First-principles data

Formula & System & Functional & Remark & Adsorption energy, negative when adsorption is favourable [eV] \\
\hline
AlCl3 adsorbed on fluorinated α-Al2O3(0001), with 5.1 terminal F and 5.1 bridging F per nm² & coverage 0.73 per nm², intact & RPBE-D3//r²SCAN+rVV10 & not checked against measurements; counts from the monomer, though the vapour can be largely dimers & -1.21 \\